DFT results

tetragonal Ca2BiSb2 (P4/mbm) by r2SCAN+rVV10 → R(450 nm) 51 %, R(550 nm) 52 %, R(633 nm) 49 %, R(650 nm) 48 %
orthorhombic SrAgAuGa2 (Imm2) by DFT (r2SCAN) → R(450 nm) 67 %, R(550 nm) 67 %, R(633 nm) 66 %, R(650 nm) 65 %
tetragonal Ti5MnGa2 (I4/mmm) by DFT (r2SCAN) → R(450 nm) 55 %, R(550 nm) 53 %, R(633 nm) 52 %, R(650 nm) 53 %
cubic Hf2MnIr (Fm-3m) by DFT (r2SCAN) → R(450 nm) 53 %, R(550 nm) 52 %, R(633 nm) 49 %, R(650 nm) 51 %
Rh3Al5 (Cmmm) by DFT (r2SCAN) → R(450 nm) 45 %, R(550 nm) 45 %, R(633 nm) 46 %, R(650 nm) 46 %
orthorhombic ScNi6Cu6 (Immm) by DFT (r2SCAN) → R(450 nm) 59 %, R(550 nm) 58 %, R(633 nm) 62 %, R(650 nm) 62 %
orthorhombic MgInGa2 (Pmmn) by DFT (r2SCAN) → R(450 nm) 88 %, R(550 nm) 87 %, R(633 nm) 85 %, R(650 nm) 85 %
tetragonal Ta5WMn4 (P4/mmm) by DFT (r2SCAN) → R(450 nm) 58 %, R(550 nm) 58 %, R(633 nm) 58 %, R(650 nm) 58 %
orthorhombic Y4PdGe8 (Pmm2) by DFT (r2SCAN) → R(450 nm) 49 %, R(550 nm) 51 %, R(633 nm) 52 %, R(650 nm) 52 %
tetragonal Ca2MgNi4Ge3 (P-4m2) by DFT (r2SCAN) → R(450 nm) 47 %, R(550 nm) 58 %, R(633 nm) 64 %, R(650 nm) 63 %
tetragonal V5GeB2 (I4/mcm) by DFT (r2SCAN) → R(450 nm) 49 %, R(550 nm) 49 %, R(633 nm) 54 %, R(650 nm) 56 %
hexagonal TiRhIn (P-62m) by DFT (r2SCAN) → R(450 nm) 52 %, R(550 nm) 56 %, R(633 nm) 58 %, R(650 nm) 58 %
orthorhombic Ca2InSi (Amm2) by DFT (r2SCAN) → R(450 nm) 44 %, R(550 nm) 44 %, R(633 nm) 51 %, R(650 nm) 50 %
Ti2Ni4GaAl (P-3m1) by DFT (r2SCAN) → R(450 nm) 53 %, R(550 nm) 56 %, R(633 nm) 55 %, R(650 nm) 55 %
tetragonal Sc3RhAl2 (P4/mmm) by DFT (r2SCAN) → R(450 nm) 49 %, R(550 nm) 58 %, R(633 nm) 58 %, R(650 nm) 58 %
cubic LiScPtAl (F-43m) by DFT (r2SCAN) → R(450 nm) 49 %, R(550 nm) 52 %, R(633 nm) 36 %, R(650 nm) 33 %